## Si–O bond-breaking reaction of SiF3-OGa(OH)2(H2O) (a molecular model of gallium silicate) with HF and H3O⁺ acting together in water, associative mechanism, 3 additional explicit waters, preformed etchant complex at 1 mol/L
ωB97M-V/SMD//B3LYP-D4 results
remark: this method missed its lab check; the metal has fewer neighbors than in many solids, so may react far more easily than its film; the metal may hold too few waters; forms with a further bridge, which can be much lower, were left out
gas-phase electronic part of the Gibbs energy barrier at 25 °C: -6.7 kJ/mol
continuum solvation part of the Gibbs energy barrier at 25 °C: 45.7 kJ/mol
zero-point part of the Gibbs energy barrier at 25 °C: 1.3 kJ/mol
thermal enthalpy part of the Gibbs energy barrier at 25 °C: 0.4 kJ/mol
entropic (-TΔS) part of the Gibbs energy barrier at 25 °C: -1.2 kJ/mol

## hydrolysis of the Al–P bond in the AlP cluster model Al(OH)2(H2O)-PH2 by H2O in aqueous solution, hydrolysis in pure water, 3 additional explicit water molecules
ωB97M-V/SMD//B3LYP-D4 results
remark: this method missed its lab check; the metal has fewer neighbors than in many solids, so may react far more easily than its film; the metal may hold too few waters; ωB97M-V's barriers on metals are below measured ones
gas-phase electronic part of the Gibbs energy barrier at 25 °C: 121.2 kJ/mol
continuum solvation part of the Gibbs energy barrier at 25 °C: -72.6 kJ/mol
zero-point part of the Gibbs energy barrier at 25 °C: -4.6 kJ/mol
thermal enthalpy part of the Gibbs energy barrier at 25 °C: -2.0 kJ/mol
entropic (-TΔS) part of the Gibbs energy barrier at 25 °C: 5.5 kJ/mol

## Y–O bond cleavage in Y(OH)F(H2O)-OY(OH)2(H2O) (a cluster model of Y2O3) by H2O2 in aqueous solution with the reagent's O–O bond left intact, pathway with the entering group first bound to the metal, at 1 M etchant with 3 more explicit waters
ωB97M-V/SMD//B3LYP-D4 results
remark: this method missed its lab check; the metal has fewer neighbors than in many solids, so may react far more easily than its film; the metal may hold too few waters; ωB97M-V's barriers on metals are below measured ones; forms with a further bridge, which can be much lower, were left out
gas-phase electronic part of the Gibbs energy barrier at 25 °C: 64.3 kJ/mol
continuum solvation part of the Gibbs energy barrier at 25 °C: -26.6 kJ/mol
zero-point part of the Gibbs energy barrier at 25 °C: 0.2 kJ/mol
thermal enthalpy part of the Gibbs energy barrier at 25 °C: -5.7 kJ/mol
entropic (-TΔS) part of the Gibbs energy barrier at 25 °C: 11.8 kJ/mol

## aqueous cleavage of the Ti-N bond of Ti(NH2)3-NHTi(NH2)3 (a cluster model of a nitrogen-rich nitride of Ti) by OH⁻, 3 additional explicit water molecules, 1 M etchant, hydrolysis
ωB97M-V/SMD//B3LYP-D4 results
remark: this method missed its lab check; the metal has fewer neighbors than in many solids, so may react far more easily than its film; the metal may hold too few waters; ωB97M-V's barriers on metals are below measured ones; forms with a further bridge, which can be much lower, were left out
gas-phase electronic part of the Gibbs energy barrier at 25 °C: -44.6 kJ/mol
continuum solvation part of the Gibbs energy barrier at 25 °C: 74.7 kJ/mol
zero-point part of the Gibbs energy barrier at 25 °C: -2.0 kJ/mol
thermal enthalpy part of the Gibbs energy barrier at 25 °C: -3.2 kJ/mol

## aqueous cleavage of the Sn-O bond of Sn(OH)3-OIn(OH)2(H2O) (a cluster model of an oxide of In, Ga, Zn or Sn, such as IGZO or ITO) by water, hydrolysis in pure water, 3 additional explicit water molecules
ωB97M-V/SMD//B3LYP-D4 results
remark: this method missed its lab check; the metal has fewer neighbors than in many solids, so may react far more easily than its film; the metal may hold too few waters; ωB97M-V's barriers on metals are below measured ones; forms with a further bridge, which can be much lower, were left out
gas-phase electronic part of the Gibbs energy barrier at 25 °C: 112.1 kJ/mol
continuum solvation part of the Gibbs energy barrier at 25 °C: -57.8 kJ/mol
zero-point part of the Gibbs energy barrier at 25 °C: -6.3 kJ/mol
thermal enthalpy part of the Gibbs energy barrier at 25 °C: 3.3 kJ/mol
entropic (-TΔS) part of the Gibbs energy barrier at 25 °C: -8.2 kJ/mol

## the aqueous cleavage of the Si-N bond of Si(NHSiH3)(OH)2-NHSiH3 (a cluster model of silicon nitride) by HF with H3O⁺, 3 further explicit waters, etchant at 1 mol/L, its parts already together, associative path
ωB97M-V/SMD//B3LYP-D4 results
remark: this method missed its lab check; rough, as its top isn't a saddle; ωB97M-V's Si-N barriers are far below those from measured etch rates
gas-phase electronic part of the Gibbs energy barrier at 25 °C: 87.4 kJ/mol
continuum solvation part of the Gibbs energy barrier at 25 °C: -35.1 kJ/mol
zero-point part of the Gibbs energy barrier at 25 °C: -15.2 kJ/mol
thermal enthalpy part of the Gibbs energy barrier at 25 °C: 2.4 kJ/mol
entropic (-TΔS) part of the Gibbs energy barrier at 25 °C: -7.0 kJ/mol

## oxidative attack of H2SO5 on the Si–Ge bond of the Si(GeH3)2(OH)–GeH3 cluster model of SiGe in water, multi-step oxidation pathway, 3 extra explicit waters, 1 mol L⁻¹ pre-associated etchant
ωB97M-V/SMD//B3LYP-D4 results
remark: this method missed its lab check; ωB97M-V's barriers for Ge and SiGe are far above those from measured etch rates
gas-phase electronic part of the Gibbs energy barrier at 25 °C: -1.3 kJ/mol
continuum solvation part of the Gibbs energy barrier at 25 °C: 39.4 kJ/mol
zero-point part of the Gibbs energy barrier at 25 °C: -8.0 kJ/mol
thermal enthalpy part of the Gibbs energy barrier at 25 °C: 1.7 kJ/mol
entropic (-TΔS) part of the Gibbs energy barrier at 25 °C: 50.8 kJ/mol

## hydrolysis of the W–O bond in the WO3 cluster model WO2(OH)-OWO2OH by H2O in aqueous solution, hydrolysis, 1 extra explicit water, pure water
ωB97M-V/SMD//B3LYP-D4 results
remark: this method missed its lab check; the metal has fewer neighbors than in many solids, so may react far more easily than its film; the metal may hold too few waters; ωB97M-V's barriers on metals are below measured ones; forms with a further bridge, which can be much lower, were left out
gas-phase electronic part of the Gibbs energy barrier at 25 °C: -31.5 kJ/mol
continuum solvation part of the Gibbs energy barrier at 25 °C: 65.3 kJ/mol
zero-point part of the Gibbs energy barrier at 25 °C: -2.6 kJ/mol
thermal enthalpy part of the Gibbs energy barrier at 25 °C: -3.7 kJ/mol
entropic (-TΔS) part of the Gibbs energy barrier at 25 °C: 6.6 kJ/mol

## reaction in which HF2⁻ cleaves the Ti–N bond of TiF3-NHTi(OH)3, a model fragment of an oxidised titanium nitride surface, in an aqueous medium, pathway with the entering group first bound to the metal, at 1 M etchant with 3 more explicit waters
ωB97M-V/SMD//B3LYP-D4 results
remark: this method missed its lab check; the metal has fewer neighbors than in many solids, so may react far more easily than its film; the metal may hold too few waters; ωB97M-V's barriers on metals are below measured ones; forms with a further bridge, which can be much lower, were left out
gas-phase electronic part of the Gibbs energy barrier at 25 °C: 31.1 kJ/mol
continuum solvation part of the Gibbs energy barrier at 25 °C: 22.5 kJ/mol
zero-point part of the Gibbs energy barrier at 25 °C: -5.3 kJ/mol
thermal enthalpy part of the Gibbs energy barrier at 25 °C: -1.2 kJ/mol
entropic (-TΔS) part of the Gibbs energy barrier at 25 °C: 2.2 kJ/mol

## cleavage of the Ga–N bond by aqueous OH⁻ in the GaCl2(H2O)-NHGa(OH)2(H2O) cluster model of GaN, 3 additional explicit water molecules, 1 M etchant, hydrolysis
ωB97M-V/SMD//B3LYP-D4 results
remark: this method missed its lab check; the metal has fewer neighbors than in many solids, so may react far more easily than its film; the metal may hold too few waters; ωB97M-V's barriers on metals are below measured ones; forms with a further bridge, which can be much lower, were left out
gas-phase electronic part of the Gibbs energy barrier at 25 °C: 70.2 kJ/mol
continuum solvation part of the Gibbs energy barrier at 25 °C: -12.5 kJ/mol
zero-point part of the Gibbs energy barrier at 25 °C: -2.3 kJ/mol
thermal enthalpy part of the Gibbs energy barrier at 25 °C: -3.0 kJ/mol
entropic (-TΔS) part of the Gibbs energy barrier at 25 °C: 6.7 kJ/mol

## the aqueous cleavage of the Si-O bond of Si(CH2SiH3)(OH)2-OSiH3 (a cluster model of a low-k film or a silane's monolayer) by HF2⁻, 3 further explicit waters, etchant at 1 mol/L, associative path
ωB97M-V/SMD//B3LYP-D4 results
remark: this method missed its lab check
gas-phase electronic part of the Gibbs energy barrier at 25 °C: -85.0 kJ/mol
continuum solvation part of the Gibbs energy barrier at 25 °C: 70.5 kJ/mol
zero-point part of the Gibbs energy barrier at 25 °C: 13.1 kJ/mol
thermal enthalpy part of the Gibbs energy barrier at 25 °C: -1.4 kJ/mol

## nucleophilic cleavage of the Si–O bond in Si(OH)3-OH by aqueous F⁻, cluster-continuum, 1 added explicit waters, etchant at 1 M, addition–elimination via an adduct
ωB97M-V/SMD//B3LYP-D4 results
remark: this method missed its lab check; with so few waters the barrier may be far off
gas-phase electronic part of the Gibbs energy barrier at 25 °C: 28.8 kJ/mol
continuum solvation part of the Gibbs energy barrier at 25 °C: 27.1 kJ/mol
zero-point part of the Gibbs energy barrier at 25 °C: -1.8 kJ/mol
thermal enthalpy part of the Gibbs energy barrier at 25 °C: -2.1 kJ/mol
entropic (-TΔS) part of the Gibbs energy barrier at 25 °C: 5.1 kJ/mol

## aqueous-phase Si–N bond cleavage of Si(OSiH3)3–NHSiH3 (silicon oxynitride cluster) by HF alongside H3PO4, associative mechanism, 3 additional explicit waters, preformed etchant complex at 1 mol/L
ωB97M-V/SMD//B3LYP-D4 results
remark: this method missed its lab check; ωB97M-V's Si-N barriers are far below those from measured etch rates
gas-phase electronic part of the Gibbs energy barrier at 25 °C: -20.7 kJ/mol
continuum solvation part of the Gibbs energy barrier at 25 °C: -0.9 kJ/mol
zero-point part of the Gibbs energy barrier at 25 °C: 11.9 kJ/mol
thermal enthalpy part of the Gibbs energy barrier at 25 °C: -4.0 kJ/mol
entropic (-TΔS) part of the Gibbs energy barrier at 25 °C: 69.5 kJ/mol

## aqueous H2O2/F⁻ oxidation of the edge SiF2-Si bond on an H-terminated Si10 cage representing Si(100), multi-step oxidation pathway, 3 extra explicit waters, 1 mol L⁻¹ pre-associated etchant
ωB97M-V/SMD//B3LYP-D4 results
remark: this method missed its lab check; a lower path may exist
gas-phase electronic part of the Gibbs energy barrier at 25 °C: 98.4 kJ/mol
continuum solvation part of the Gibbs energy barrier at 25 °C: -20.7 kJ/mol
zero-point part of the Gibbs energy barrier at 25 °C: -10.6 kJ/mol
thermal enthalpy part of the Gibbs energy barrier at 25 °C: -0.4 kJ/mol
entropic (-TΔS) part of the Gibbs energy barrier at 25 °C: -0.3 kJ/mol

## cleavage of the Al–N bond by aqueous OH⁻ in the AlF2(H2O)-NHAl(OH)2(H2O) cluster model of AlN, 3 additional explicit water molecules, 1 M etchant, hydrolysis
ωB97M-V/SMD//B3LYP-D4 results
remark: this method missed its lab check; the metal has fewer neighbors than in many solids, so may react far more easily than its film; the metal may hold too few waters; ωB97M-V's barriers on metals are below measured ones; forms with a further bridge, which can be much lower, were left out
gas-phase electronic part of the Gibbs energy barrier at 25 °C: 18.9 kJ/mol
continuum solvation part of the Gibbs energy barrier at 25 °C: 34.4 kJ/mol
zero-point part of the Gibbs energy barrier at 25 °C: -11.1 kJ/mol
thermal enthalpy part of the Gibbs energy barrier at 25 °C: 1.4 kJ/mol
entropic (-TΔS) part of the Gibbs energy barrier at 25 °C: -4.1 kJ/mol

## Si-N cleavage reaction in silicon nitride wet etching by aqueous HF2⁻ (model cluster Si(OH)3-NH2), explicit solvation by 4 further H2O, 1 mol dm⁻³ etchant, by an associative mechanism
ωB97M-V/SMD//B3LYP-D4 results
remark: this method missed its lab check; ωB97M-V's Si-N barriers are far below those from measured etch rates
gas-phase electronic part of the Gibbs energy barrier at 25 °C: -2.4 kJ/mol
continuum solvation part of the Gibbs energy barrier at 25 °C: -49.5 kJ/mol
zero-point part of the Gibbs energy barrier at 25 °C: 22.0 kJ/mol
thermal enthalpy part of the Gibbs energy barrier at 25 °C: -4.0 kJ/mol
entropic (-TΔS) part of the Gibbs energy barrier at 25 °C: 57.7 kJ/mol

## the aqueous cleavage of the Ga-O bond of Ga(OH)2(H2O)-OZn(OH)(H2O)2 (a cluster model of an oxide of In, Ga, Zn or Sn, such as IGZO or ITO) by water, 3 further explicit waters, in pure water, hydrolysis
ωB97M-V/SMD//B3LYP-D4 results
remark: this method missed its lab check; the metal has fewer neighbors than in many solids, so may react far more easily than its film; the metal may hold too few waters; ωB97M-V's barriers on metals are below measured ones; forms with a further bridge, which can be much lower, were left out
gas-phase electronic part of the Gibbs energy barrier at 25 °C: 152.8 kJ/mol
continuum solvation part of the Gibbs energy barrier at 25 °C: -103.8 kJ/mol
zero-point part of the Gibbs energy barrier at 25 °C: -12.8 kJ/mol
thermal enthalpy part of the Gibbs energy barrier at 25 °C: 6.0 kJ/mol
entropic (-TΔS) part of the Gibbs energy barrier at 25 °C: -12.8 kJ/mol

## silicon–oxygen bond rupture by the combined action of HF and H3PO4 in water for the Si(CH3)(OH)2–OSi(OH)3 cluster representing a low-k organosilicate, associative mechanism, 3 additional explicit waters, preformed etchant complex at 1 mol/L
ωB97M-V/SMD//B3LYP-D4 results
remark: this method missed its lab check
gas-phase electronic part of the Gibbs energy barrier at 25 °C: -62.6 kJ/mol
continuum solvation part of the Gibbs energy barrier at 25 °C: 44.8 kJ/mol
zero-point part of the Gibbs energy barrier at 25 °C: 17.0 kJ/mol
thermal enthalpy part of the Gibbs energy barrier at 25 °C: -7.9 kJ/mol
entropic (-TΔS) part of the Gibbs energy barrier at 25 °C: 74.9 kJ/mol

## the aqueous cleavage of the Si-Si bond of SiH2-SiH2 in the ring SiH2(SiH2)5 (a cluster model of amorphous silicon) by HF2⁻, 3 further explicit waters, etchant at 1 mol/L, associative path
ωB97M-V/SMD//B3LYP-D4 results
remark: this method missed its lab check
gas-phase electronic part of the Gibbs energy barrier at 25 °C: -19.8 kJ/mol
continuum solvation part of the Gibbs energy barrier at 25 °C: 70.3 kJ/mol
zero-point part of the Gibbs energy barrier at 25 °C: -2.4 kJ/mol
thermal enthalpy part of the Gibbs energy barrier at 25 °C: 0.3 kJ/mol
entropic (-TΔS) part of the Gibbs energy barrier at 25 °C: 53.4 kJ/mol

## Ge wet-etch step modeled by Ge-Ge cleavage of the GeH2(GeH3)-GeH3 cluster with F⁻(aq), 1 M etchant, +2 explicit H2O, direct reaction, no adduct formed
ωB97M-V/SMD//B3LYP-D4 results
remark: this method missed its lab check; ωB97M-V's barriers for Ge and SiGe are far above those from measured etch rates
gas-phase electronic part of the Gibbs energy barrier at 25 °C: 7.8 kJ/mol
continuum solvation part of the Gibbs energy barrier at 25 °C: 93.9 kJ/mol
zero-point part of the Gibbs energy barrier at 25 °C: -8.7 kJ/mol
thermal enthalpy part of the Gibbs energy barrier at 25 °C: 0.9 kJ/mol
entropic (-TΔS) part of the Gibbs energy barrier at 25 °C: 48.1 kJ/mol

## aqueous oxidation of the Si(OH)-Si back bond at a corner site of an H-capped Si10 cluster modelling silicon (111), by ClO⁻, 3 additional explicit water molecules, 1 M etchant, single-step oxidation
ωB97M-V/SMD//B3LYP-D4 results
remark: this method missed its lab check; only the oxidant's O transfer was searched, and its Cl transfer may be much faster
gas-phase electronic part of the Gibbs energy barrier at 25 °C: -117.0 kJ/mol
continuum solvation part of the Gibbs energy barrier at 25 °C: 78.3 kJ/mol
zero-point part of the Gibbs energy barrier at 25 °C: 12.2 kJ/mol
thermal enthalpy part of the Gibbs energy barrier at 25 °C: -3.0 kJ/mol
entropic (-TΔS) part of the Gibbs energy barrier at 25 °C: 65.6 kJ/mol